* RbBr(100) [Fm-3m] deposited on CdS(11-20) [P63mc]: r2SCAN+rVV10 with HSE06 band edges valence band offset of RbBr with respect to CdS -1.79 eV, conduction band offset of RbBr with respect to CdS 1.38 eV
* Xe(111) [Fm-3m] deposited on BaB2O4(11-20) [R3c]: r2SCAN+rVV10 with HSE06 band edges valence band offset of Xe with respect to BaB2O4 -1.27 eV, conduction band offset of Xe with respect to BaB2O4 -1.03 eV
* CaMoO4(112) [I41/a] deposited on Si(111) [Fd-3m], lattice match 2: r2SCAN+rVV10 with HSE06 band edges valence band offset of CaMoO4 with respect to Si -4.07 eV, conduction band offset of CaMoO4 with respect to Si -0.363 eV
* Ba2ZnBi2(010) [Ibam] deposited on Cs2ZrCl6(100) [Fm-3m]: r2SCAN+rVV10 with HSE06 band edges valence band offset of Ba2ZnBi2 with respect to Cs2ZrCl6 4.78 eV, conduction band offset of Ba2ZnBi2 with respect to Cs2ZrCl6 -0.110 eV
* RuGa2(001) [Fddd] deposited on GaAs(111)A [F-43m], lattice match 2: r2SCAN+rVV10 with HSE06 band edges valence band offset of RuGa2 with respect to GaAs 0.494 eV, conduction band offset of RuGa2 with respect to GaAs -0.223 eV
* PrOI(001) [P4/nmm] deposited on Si(100) [Fd-3m]: r2SCAN+rVV10 with HSE06 band edges (remark: 4f levels left out) valence band offset of PrOI with respect to Si -2.09 eV, conduction band offset of PrOI with respect to Si 1.11 eV
* GdGaO3(001) [Pnma] deposited on Si(110) [Fd-3m]: r2SCAN+rVV10 with HSE06 band edges (remark: 4f levels left out) valence band offset of GdGaO3 with respect to Si -3.86 eV, conduction band offset of GdGaO3 with respect to Si 0.847 eV
* ZnGeO3(0001) [R-3] deposited on Al4C3(0001) [R-3m]: r2SCAN+rVV10 with HSE06 band edges valence band offset of ZnGeO3 with respect to Al4C3 -2.83 eV, conduction band offset of ZnGeO3 with respect to Al4C3 -0.513 eV
* CaCd2P2(0001) [P-3m1] deposited on CdSe(0001)A [P63mc], lattice match 2: r2SCAN+rVV10 with HSE06 band edges valence band offset of CaCd2P2 with respect to CdSe 0.736 eV, conduction band offset of CaCd2P2 with respect to CdSe 0.897 eV
* AgCoO2(0001) [P63/mmc] deposited on BN(111)B [F-43m]: r2SCAN+rVV10 with HSE06 band edges valence band offset of AgCoO2 with respect to BN 1.10 eV, conduction band offset of AgCoO2 with respect to BN -1.90 eV
* Dy2O3(110) [Ia-3] deposited on ZrO2(110) [Pca21]: r2SCAN+rVV10 with HSE06 band edges (remark: 4f levels left out) valence band offset of Dy2O3 with respect to ZrO2 -0.168 eV, conduction band offset of Dy2O3 with respect to ZrO2 -0.177 eV
* SnO(001) [P4/nmm] deposited on Lu2WO6(100) [P2/c]: r2SCAN+rVV10 with HSE06 band edges valence band offset of SnO with respect to Lu2WO6 3.55 eV, conduction band offset of SnO with respect to Lu2WO6 -0.951 eV
* C2/m Ga2O3(100) on F-43m InP(100): r2SCAN+rVV10 with HSE06 band edges valence band offset of Ga2O3 with respect to InP -3.11 eV, conduction band offset of Ga2O3 with respect to InP -0.327 eV
* LiF(100) [Fm-3m] deposited on Ge(100) [Fd-3m]: r2SCAN+rVV10 with HSE06 band edges valence band offset of LiF with respect to Ge -5.83 eV, conduction band offset of LiF with respect to Ge 5.35 eV
* KCuO2(110) [Cmcm] deposited on Ba2BiSbO6(0001) [R-3]: r2SCAN+rVV10 with HSE06 band edges valence band offset of KCuO2 with respect to Ba2BiSbO6 -1.57 eV, conduction band offset of KCuO2 with respect to Ba2BiSbO6 -1.33 eV
* NiBr2(0001) [R-3m] deposited on Si(110) [Fd-3m]: r2SCAN+rVV10 with HSE06 band edges valence band offset of NiBr2 with respect to Si -1.66 eV, conduction band offset of NiBr2 with respect to Si 0.510 eV
* Ba2ZrS4(001) [I4/mmm] deposited on Si(100) [Fd-3m]: r2SCAN+rVV10 with HSE06 band edges valence band offset of Ba2ZrS4 with respect to Si -1.60 eV, conduction band offset of Ba2ZrS4 with respect to Si -1.35 eV
* CrGeTe3(0001) [R-3] deposited on Si(111) [Fd-3m]: r2SCAN+rVV10 with HSE06 band edges valence band offset of CrGeTe3 with respect to Si 0.109 eV
* Fm-3m BaO(100) on P42/nmc HfO2(001): r2SCAN+rVV10 with HSE06 band edges valence band offset of BaO with respect to HfO2 2.66 eV, conduction band offset of BaO with respect to HfO2 -0.413 eV
* ZrS2(0001) [P-3m1] deposited on SiC(111)B [F-43m]: r2SCAN+rVV10 with HSE06 band edges valence band offset of ZrS2 with respect to SiC -0.345 eV, conduction band offset of ZrS2 with respect to SiC -0.898 eV
* AlInN2(110) [Pmc21] [wurtzite (10-10)] deposited on BaPdS2(010) [Cmcm], lattice match 2: r2SCAN+rVV10 with HSE06 band edges valence band offset of AlInN2 with respect to BaPdS2 -0.176 eV, conduction band offset of AlInN2 with respect to BaPdS2 1.14 eV
* P21/c LaVO4(001) on C2/c Ta2O5(111): r2SCAN+rVV10 with HSE06 band edges valence band offset of LaVO4 with respect to Ta2O5 -1.03 eV, conduction band offset of LaVO4 with respect to Ta2O5 -0.594 eV
* Pm-3m SrTiO3(110) on Pmc21 InGaN2(100) [wurtzite (11-20)]: r2SCAN+rVV10 with HSE06 band edges valence band offset of SrTiO3 with respect to InGaN2 -1.64 eV, conduction band offset of SrTiO3 with respect to InGaN2 0.0994 eV
* BaSe(100) [Fm-3m] deposited on ZnO(10-10) [P63mc]: r2SCAN+rVV10 with HSE06 band edges valence band offset of BaSe with respect to ZnO 0.888 eV, conduction band offset of BaSe with respect to ZnO 1.03 eV